First-principles data

Formula & Symmetry & Method & Remark & Bulk modulus B [GPa] \\
\hline
BaZn$_{3}$Al & I4mm & PBEsol & - & 52 \\
Hg$_{3}$MgSeTe$_{3}$ & Pmm2 & PET-MAD-S 1.6+D3(BJ) (machine-learned potential) & - & 41 \\
Pd$_{2}$CuAl$_{4}$ & P4/mmm & PBEsol & - & 137 \\
Ba$_{4}$Mn$_{4}$Sn$_{3}$Ge & I4mm & MACE-MPA-0 (machine-learned potential) & not the ground state & 32 \\
In2ICl & C2/m & r2SCAN & doubtful: it relaxed to a cell whose proportions differ from the given one's by over 8% & 11 \\
Mn$_{5}$As & Cmmm & r2SCAN & doubtful: it relaxed to a cell whose proportions differ from the given one's by over 8% & 61 \\
magnesium germanium nitride & P3m1 & PBEsol & - & 138 \\
CdIrF$_{6}$ & R$\bar{3}$ & SevenNet-l3i5 (machine-learned potential) & - & 16 \\